Computed values

monoclinic HfO2 (P21/c), As on O's site, on the 4e site with 3 Hf + 1 O neighbours at a mean 2.19 Å, in the growth that favours it most, with chemical potentials relative to the elements of -0.22 eV for As and -4.67 eV for O | r2SCAN with HSE06 band edges (remark: an unsure finite-size correction; not checked against measurements) | energy of formation for net charge +7 with the electron chemical potential at the VBM -9.23 eV | energy of formation for net charge +6 with the electron chemical potential at the VBM -7.77 eV